TASK on r2SCAN geometries predicts that Zn2SnO4 (P4122) with 3.12% Cl substitution for O (1.5×10²¹ cm⁻³) (supercell with periodic neutral dopants, first shell 3 Zn and 1 Sn, lattice vectors of the undoped host (r2SCAN), local symmetry 1, scalar-relativistic (no SOC)) (remark: not checked against measurements) has a Fermi level above the conduction band edge (undoped host with as many electrons in jellium) of 1.301 eV. LAK on r2SCAN geometries predicts that O-doped InN (P63mc, 1.39% of N sites substituted, 4.5×10²⁰ cm⁻³) (without spin-orbit coupling, periodic arrangement of neutral dopant atoms, undoped bulk r2SCAN cell dimensions) (remark: not checked against measurements) has a Fermi level above the conduction band edge (undoped host with as many electrons in rigid bands) of 1.178 eV and a density of states at the Fermi level (undoped host with as many electrons in rigid bands) of 1e+21 per eV per cm³. LAK on r2SCAN geometries predicts that bulk GaSb (F-43m) in which Ge substitutes for 6.25% of the Ga (N_Ge = 1.1×10²¹ cm⁻³) (periodically arranged neutral impurities, cell dimensions from r2SCAN+rVV10 for the undoped crystal, no spin-orbit interaction) (remark: not checked against measurements) has a Fermi level above the conduction band edge (undoped host with as many electrons in rigid bands) of 0.571 eV and a density of states at the Fermi level (undoped host with as many electrons in rigid bands) of 6.7e+21 per eV per cm³. HSE06 on r2SCAN geometries predicts that cubic BN (F-43m) doped with Si on 1.56% of the B sites (1.3×10²¹ cm⁻³) (without spin-orbit coupling, periodic arrangement of neutral dopant atoms, undoped bulk r2SCAN cell dimensions) (remark: not checked against measurements) has a Fermi level above the conduction band edge (undoped host with as many electrons in jellium) of 0.505 eV. TASK on r2SCAN+rVV10 geometries predicts that 2H-MoS2 (P63/mmc) with Re on 3.12% of the Mo sites (5.8×10²⁰ cm⁻³) (bulk layered crystal, periodic array of neutral dopants, at the undoped r2SCAN+rVV10 lattice, no spin-orbit coupling) (remark: not checked against measurements) has a Fermi level above the conduction band edge (undoped host with as many electrons in rigid bands) of 0.016 eV and a density of states at the Fermi level (undoped host with as many electrons in rigid bands) of 9.6e+21 per eV per cm³. LAK on r2SCAN geometries gives cubic SrTiO3 (Pm-3m) doped with Cl on 4.17% of the O sites (2.1×10²¹ cm⁻³) (without spin-orbit coupling, periodic arrangement of neutral dopant atoms, undoped bulk r2SCAN cell dimensions) (remark: not checked against measurements; forms that distort the whole host were lower; the Fermi level is uncertain) a Fermi level above the conduction band edge of 0.191 eV. LAK on r2SCAN geometries predicts that bulk AlP (F-43m) in which 3.12% of the phosphorus sites are occupied by selenium (impurity density 7.6×10²⁰ cm⁻³) (without spin-orbit coupling, periodic arrangement of neutral dopant atoms, undoped bulk r2SCAN cell dimensions) (remark: not checked against measurements) has a Fermi level above the conduction band edge of 0.305 eV. LAK on r2SCAN geometries gives bulk AlSb (F-43m) in which 3.12% of the antimony sites are occupied by tellurium (impurity density 5.4×10²⁰ cm⁻³) (periodically arranged neutral impurities, cell dimensions from r2SCAN+rVV10 for the undoped crystal, no spin-orbit interaction) (remark: not checked against measurements) a Fermi level above the conduction band edge (undoped host with as many electrons in rigid bands) of 0.173 eV and a density of states at the Fermi level (undoped host with as many electrons in rigid bands) of 4.9e+21 per eV per cm³. LAK on r2SCAN geometries gives bulk AlAs (F-43m) in which 1.56% of the arsenic sites are occupied by selenium (impurity density 3.4×10²⁰ cm⁻³) (without spin-orbit coupling, periodic arrangement of neutral dopant atoms, undoped bulk r2SCAN cell dimensions) (remark: not checked against measurements) a Fermi level above the conduction band edge of 0.192 eV. HSE06 on r2SCAN geometries gives iodine-doped In2O3 (Ia-3) with [I_O] = 1.9×10²¹ cm⁻³ (4.17% of that sublattice) (without spin-orbit coupling, periodic arrangement of neutral dopant atoms, undoped bulk r2SCAN cell dimensions) (remark: not checked against measurements) a Fermi level above the conduction band edge (undoped host with as many electrons in jellium) of 1.774 eV. LAK on r2SCAN geometries predicts that bulk AlP (F-43m) in which Sn substitutes for 6.25% of the Al (N_Sn = 1.5×10²¹ cm⁻³) (without spin-orbit coupling, periodic arrangement of neutral dopant atoms, undoped bulk r2SCAN cell dimensions) (remark: not checked against measurements) has a Fermi level above the conduction band edge (undoped host with as many electrons in rigid bands) of 0.477 eV and a density of states at the Fermi level (undoped host with as many electrons in rigid bands) of 5.8e+21 per eV per cm³. TASK on r2SCAN geometries predicts that Ge-substituted ZnO (P63mc, Zn-site dopant fraction 2.78%, dopant concentration 1.2×10²¹ cm⁻³) (non-SOC calculation, ordered array of charge-neutral dopants, undoped r2SCAN cell parameters, dopant point group 3m) (remark: not checked against measurements; another form is close in energy, and other methods may prefer it) has a Fermi level above the conduction band edge (undoped host with as many electrons in rigid bands) of 1.615 eV and a density of states at the Fermi level (undoped host with as many electrons in rigid bands) of 3e+21 per eV per cm³. HSE06 on r2SCAN geometries predicts that bulk GaSb (F-43m) in which Se substitutes for 6.25% of the Sb (N_Se = 1.1×10²¹ cm⁻³) (periodically arranged neutral impurities, cell dimensions from r2SCAN+rVV10 for the undoped crystal, no spin-orbit interaction) (remark: not checked against measurements; the sampled k-points may miss some valleys) has a Fermi level above the conduction band edge (undoped host with as many electrons in jellium) of 0.612 eV. r²SCAN predicts that cubic SrTiO3 (Pm-3m) doped with Sb on 6.25% of the Ti sites (1.0×10²¹ cm⁻³) (without spin-orbit coupling, periodic arrangement of neutral dopant atoms, undoped bulk r2SCAN cell dimensions) (remark: not checked against measurements; forms that distort the whole host were lower) has a Fermi level above the conduction band edge (undoped host with as many electrons in jellium) of 0.153 eV. LAK on r2SCAN geometries gives Si3Ge (P-4m2) with Bi on 3.12% of the Ge sites (3.8×10²⁰ cm⁻³) (ordered alloy, periodic array of neutral dopants, at the undoped r2SCAN lattice, no spin-orbit coupling) (remark: not checked against measurements; the Fermi level is uncertain; the sampled k-points may miss some valleys) a Fermi level above the conduction band edge of 0.299 eV. HSE06 on r2SCAN geometries predicts that bulk ZnTe (F-43m) in which 3.12% of the tellurium sites are occupied by bromine (impurity density 5.6×10²⁰ cm⁻³) (periodically arranged neutral impurities, cell dimensions from r2SCAN+rVV10 for the undoped crystal, no spin-orbit interaction) (remark: not checked against measurements) has a Fermi level above the conduction band edge (undoped host with as many electrons in rigid bands) of 0.616 eV and a density of states at the Fermi level (undoped host with as many electrons in rigid bands) of 3.4e+21 per eV per cm³. LAK on r2SCAN geometries gives bulk ZnTe (F-43m) in which 3.12% of the tellurium sites are occupied by iodine (impurity density 5.6×10²⁰ cm⁻³) (periodically arranged neutral impurities, cell dimensions from r2SCAN+rVV10 for the undoped crystal, no spin-orbit interaction) (remark: not checked against measurements; the sampled k-points may miss some valleys) a Fermi level above the conduction band edge (undoped host with as many electrons in jellium) of 0.482 eV. LAK on r2SCAN geometries predicts that MgZnO2 (Pmc21) with 6.25% of the Mg sites occupied by Mo (1.3×10²¹ cm⁻³) (ordered alloy, periodic array of neutral dopants, at the undoped r2SCAN lattice, site symmetry 1, no spin-orbit coupling) (remark: not checked against measurements; another form is close in energy, and other methods may prefer it) has a Fermi level above the conduction band edge of 0.957 eV. r²SCAN predicts that Si-doped GaAlAs2 (P-4m2, 6.25% of Ga sites substituted, 6.8×10²⁰ cm⁻³) (ordered alloy supercell, periodic charge-neutral doping, pristine r2SCAN lattice constants, SOC not included) (remark: not checked against measurements; the band is ill-defined at some k-points; the sampled k-points may miss some valleys) has a Fermi level above the conduction band edge of 0.439 eV. TASK on r2SCAN geometries gives Ce-substituted ZnO (P63mc, Zn-site dopant fraction 2.78%, dopant concentration 1.2×10²¹ cm⁻³) (neutral dopant array, unrelaxed cell (undoped r2SCAN lattice), site symmetry m, SOC off) (remark: not checked against measurements; another form is close in energy, and other methods may prefer it) a Fermi level above the conduction band edge (undoped host with as many electrons in rigid bands) of 1.139 eV and a density of states at the Fermi level (undoped host with as many electrons in rigid bands) of 2e+21 per eV per cm³. LAK on r2SCAN geometries gives cubic BN (F-43m) doped with S on 1.56% of the N sites (1.3×10²¹ cm⁻³) (without spin-orbit coupling, periodic arrangement of neutral dopant atoms, undoped bulk r2SCAN cell dimensions) (remark: not checked against measurements) a Fermi level above the conduction band edge of 0.442 eV. HSE06 on r2SCAN geometries gives bulk BAs (F-43m) in which C substitutes for 3.12% of the B (N_C = 1.1×10²¹ cm⁻³) (without spin-orbit coupling, periodic arrangement of neutral dopant atoms, undoped bulk r2SCAN cell dimensions) (remark: not checked against measurements) a Fermi level above the conduction band edge (undoped host with as many electrons in jellium) of 0.308 eV. LAK on r2SCAN geometries predicts that rutile GeO2 (P42/mnm) with Cl on 2.08% of the O sites (1.5×10²¹ cm⁻³) (periodic array of neutral dopants, at the undoped r2SCAN lattice, no spin-orbit coupling) (remark: not checked against measurements) has a Fermi level above the conduction band edge (undoped host with as many electrons in rigid bands) of 1.263 eV and a density of states at the Fermi level (undoped host with as many electrons in rigid bands) of 2.3e+21 per eV per cm³. r²SCAN predicts that In2O3 (Ia-3) with Pb on 1.56% of the In sites (4.8×10²⁰ cm⁻³) (periodic array of neutral dopants, site beside 6 O, at the undoped r2SCAN lattice, site symmetry 2, no spin-orbit coupling) (remark: not checked against measurements; another form is close in energy, and other methods may prefer it) has a Fermi level above the conduction band edge (undoped host with as many electrons in rigid bands) of 0.845 eV and a density of states at the Fermi level (undoped host with as many electrons in rigid bands) of 1.1e+21 per eV per cm³. TASK on r2SCAN geometries predicts that bulk BP (F-43m) in which Sn substitutes for 3.12% of the B (N_Sn = 1.3×10²¹ cm⁻³) (without spin-orbit coupling, periodic arrangement of neutral dopant atoms, undoped bulk r2SCAN cell dimensions) (remark: not checked against measurements) has a Fermi level above the conduction band edge (undoped host with as many electrons in rigid bands) of 0.318 eV and a density of states at the Fermi level (undoped host with as many electrons in rigid bands) of 6.4e+21 per eV per cm³. HSE06 on r2SCAN geometries predicts that cubic ZnS (F-43m) with Cl on 6.25% of the S sites (1.6×10²¹ cm⁻³) (periodic array of neutral dopants, at the undoped r2SCAN lattice, no spin-orbit coupling) (remark: not checked against measurements; the sampled k-points may miss some valleys) has a Fermi level above the conduction band edge of 1.222 eV. TASK on r2SCAN geometries gives MgZnO2 (Pmc21) with Al on 3.12% of the Mg sites (6.6×10²⁰ cm⁻³) (ordered alloy, periodic array of neutral dopants, at the undoped r2SCAN lattice, no spin-orbit coupling) (remark: not checked against measurements) a Fermi level above the conduction band edge (undoped host with as many electrons in jellium) of 0.691 eV. LAK on r2SCAN geometries gives Hf-substituted In2O3 (Ia-3, 1.56% of In atoms replaced, dopant density 4.8×10²⁰ cm⁻³) (r2SCAN cell dimensions of the dopant-free crystal, periodic neutral dopants on 6-coordinate sites with O ligands, local point group 2, spin-orbit effects excluded) (remark: not checked against measurements; another form is close in energy, and other methods may prefer it) a Fermi level above the conduction band edge of 0.799 eV. LAK on r2SCAN geometries gives vanadium-doped R3m InGaZnO4 with a dopant concentration of 1.4×10²¹ cm⁻³ (11.1% of the zinc sites) (gallium and zinc occupying different crystal layers, neutral dopant superlattice, r2SCAN cell parameters of the undoped host, SOC excluded) (remark: not checked against measurements) a Fermi level above the conduction band edge (undoped host with as many electrons in jellium) of 1.312 eV. LAK on r2SCAN geometries gives anatase TiO2:H (I41/amd) with H_O on 0.781% of O sites, 4.6×10²⁰ cm⁻³ (without spin-orbit coupling, periodic arrangement of neutral dopant atoms, undoped bulk r2SCAN cell dimensions) (remark: not checked against measurements) a Fermi level above the conduction band edge (undoped host with as many electrons in rigid bands) of 0.206 eV and a density of states at the Fermi level (undoped host with as many electrons in rigid bands) of 3.7e+21 per eV per cm³. r²SCAN gives cubic BN (F-43m) with S on 6.25% of the N sites (5.3×10²¹ cm⁻³) (periodic array of neutral dopants, at the undoped r2SCAN lattice, no spin-orbit coupling) (remark: not checked against measurements; the Fermi level is uncertain) a Fermi level above the conduction band edge of 1.027 eV. LAK on r2SCAN geometries predicts that anatase TiO2 (I41/amd) with Cl on 1.56% of the O sites (9.1×10²⁰ cm⁻³) (periodic array of neutral dopants, at the undoped r2SCAN lattice, site symmetry m, no spin-orbit coupling) (remark: not checked against measurements; another form is close in energy, and other methods may prefer it) has a Fermi level above the conduction band edge (undoped host with as many electrons in rigid bands) of 0.308 eV and a density of states at the Fermi level (undoped host with as many electrons in rigid bands) of 5.4e+21 per eV per cm³.